First-principles data

rhombohedral PbS2Sn (R-3m, No. 166) | r2SCAN meta-GGA | mean atomic volume 26 Å³ per atom
tetragonal ordered In0.5Al0.5Sb (P-4m2, No. 115), at 1 GPa | DFT-LDA | calculated smallest direct gap 0.380 eV
monoclinic Cs2F5K2Rb (C2/m, No. 12) | HSE06 hybrid DFT | ΔHf -2.7 eV per atom
tetragonal AlB4N5 (I-4, No. 82), +4.5% biaxial strain in the (001) plane | r2SCAN meta-GGA | (001) out-of-plane strain -2.847 %
K2Li4BiSb (Pmm2), -2.25% uniaxial strain along [001], other dimensions held | HSE06 hybrid DFT | average distance from each atom to its closest neighbor 2.954 Å | minimum distance from K to its nearest neighbors 3.444 Å | maximum first-shell K–neighbour separation r_max 3.823 Å
orthorhombic NiPdPt2V2 (Pmm2, No. 25) | SevenNet-0 (machine-learned potential) (remark: doubtful: it relaxed to a cell whose proportions differ from the given one's by over 8%) | mean atomic volume 14 Å³ per atom
hexagonal Cd2Y (P6/mmm, No. 191) | r2SCAN meta-GGA (remark: without LO-TO splitting) | highest Γ-point phonon frequency 157 cm⁻¹
trigonal Al2As2GaP (P3m1, No. 156), +1.2% biaxial strain in the (0001) plane | DFT (PBEsol) | mean atomic volume 22 Å³ per atom
orthorhombic Ag2NbTa3W2 (Pmm2, No. 25), on the lattice of Ta3NbW2Ru2 | r2SCAN meta-GGA | average distance from each atom to its closest neighbor 2.733 Å | average distance from the Ag site to its 8 nearest neighbors 2.828 Å
tetragonal AgW4 (I4/m, No. 87) | DFT (PBEsol) | ρ(300 K) 34 uOhm cm
monoclinic K2LaO4Y (P2/m, No. 10), +3.38% shear strain between [010] and [001] | vdW-DF3-opt2 | calculated smallest direct gap 3.528 eV
rhombohedral I2Lu2Pb (R-3m, No. 166), -2.25% biaxial strain in the (0001) plane | HISS | calculated electronic band gap 0.3 eV
monoclinic CrGaO8V2 (C2/m, No. 12) | WC (remark: doubtful) | direction-averaged hole mass mh (harmonic mean) 3.889 m_0
monoclinic Ga2In2S3Se (Pm, No. 6) | DFT (PBEsol) (remark: doubtful) | εs 16
rhombohedral Ba2LaS6Ta (R-3, No. 148) | r2SCAN meta-GGA | calculated electronic band gap 1.5 eV
monoclinic Al2NiS4 (C2/m, No. 12) | BEEF-vdW | magnetization M 0.0 μ_B/atom